Computed values

ZnPo [F-43m] / a search for surface states (r2SCAN) / calculated extension of empty surface states into the gap from the conduction band edge 0.00 eV / calculated in-gap extent of occupied surface states above the bulk VBM 0.00 eV / calculated portion of the bandgap spanned by surface states 0.00 eV
Ba4Mg(CN2)4F2 [P2_1/c] / HSE06 / average volume per atom 15.1 Å^3/atom
skippenite (Bi2TeSe2) [R-3m] / r2SCAN+rVV10 / compression modulus 33 GPa
SmIr3B2 [P6/mmm], (10-11) surface / r²SCAN / specific surface energy 1.83 J/m2
Bi2SbTe [R-3m], neutral Bi-site vacancy (VBi) / r2SCAN+rVV10 / M_tot(with vacancy) − M_tot(pristine) 0.00 μB
Er4RuHg [F-43m] / r2SCAN+rVV10 / A({100})/A_total from the Wulff construction 6.3 %
anti-Ruddlesden–Popper Ca4As2O / r²SCAN / average volume per atom 22.6 Å^3/atom
Ag2ZnGeTeS3 [Cm] / r2SCAN+rVV10 / magnetic moment 0.00 μ_B/atom
Sc2GeTe4 [C2/m] / GGA-PBEsol / magnetic moment 0.00 μ_B/atom
Hg16ZnBe15Te32 [I-4] / HSEsol / magnetic moment 0.00 μ_B/atom
FeAlTeO6 [P-31c] / HSE06 / largest atom-resolved magnetic moment 4.15 μB / saturation magnetic polarisation J_s 0.00 T / lowest energy among non-FM spin configurations, referenced to FM -16 meV per magnetic atom
scheelite-type strontium molybdate / HSE06 / calculated minimum vertical gap between the valence and conduction bands 5.23 eV
AgMgInSe3 [C222_1] / r2SCAN+rVV10 / crystal density 4.96 g/cm³ / energy relative to competing phases 13 meV per atom / E_coh 3.43 eV/atom
Nb3Te2 [I4/mmm], (001) surface plane / the study of adsorption in HSE06+D4 (starting from r2SCAN's structures) / H adsorption energy (HSE06+D4) 0.19 eV / N adsorption energy (HSE06+D4) 2.08 eV / hydrogen adsorption energy minus nitrogen adsorption energy using HSE06 with the D4 dispersion correction -1.90 eV
Nb2W3 [I4/mmm] / r²SCAN / enthalpy of formation -0.05 eV/atom
Sn24Ge7O37(SO3) [P1] / r2SCANh / calculated band gap E_g 2.64 eV
Ta2Nb6W [I4/mmm] / r²SCAN / enthalpy of formation -0.02 eV/atom
Ba3SrTa2O9 [P63/mmc], (10-10) surface / r²SCAN / specific surface energy 0.92 J/m2
hematite (ferric oxide), ion: Cu, by: interstitial, directions: 1 / a learned potential (on structures that it relaxed and DFT didn't) / MLIP migration barrier of interstitial Cu along the lowest-energy path 1.739 eV
Sm3ErO6 [R-3] / DD-r2SCANH (remark: 4f levels left out) / excess of the smallest direct bandgap over the fundamental bandgap at the DD-r2SCANH level 0.00 eV
Ba4GeSiS8 [Pmc2_1], K incorporated on the Ba sublattice (KBa) / the study of a defect (r2SCAN+rVV10, along one configuration coordinate) / total Huang-Rhys (HR) factor of the defect centre 20.9
Sb8Se3S9 [P-1] / G0W0 from r2SCAN (with r2SCAN's spin-orbit coupling added) / calculated minimum direct gap minus fundamental gap from G0W0 with spin-orbit coupling 0.10 eV
Sm2(CN2)3 [R-3c] / r2SCAN+rVV10 / compression modulus 81 GPa
CuGaSeS [Cc] / HSE06 / average volume per atom 20.5 Å^3/atom